MgSn2O3 [P21/m], (010) surface, 6.0 Å film by DFT (PBEsol) => calculated energy gap 1.45 eV
HfZrS4 [#12] by HSE06 hybrid DFT => calculated energy gap 1.50 eV
MnZnSe2 [#164] by DFT (PBEsol) => calculated energy gap 0.00 eV
Pd4S [#114] by DFT-LDA => calculated energy gap 0.00 eV
GeBiSbTe4 [#6] by rev-vdW-DF2 => calculated energy gap 0.27 eV [lab value: GeBiSbTe4 (trigonal, R-3m): band gap = 0.2 eV]
Al2AsP [#115] by DFT (PBEsol) => calculated energy gap 1.12 eV
cubic Ag2O, (111) facet, 11.1 Å thick layer by LAK => calculated energy gap 0.63 eV [lab value: bulk Ag2O (Pn-3m): band gap = 1.2 eV (300 K)]
CdHgZnSe3 [P3m1], (11-20) surface, 4.3 Å film by HSE06 hybrid DFT => calculated energy gap 2.55 eV